Simulation summary

Compound & Space group & Case & Functional & Specific surface energy [J/m2] \\
\hline
rhombohedral intermetallic Nb2V3Mo2 & R-3m & (0001) slab, 18.7 Å thick & SevenNet-0 (machine-learned potential) & 3.01 \\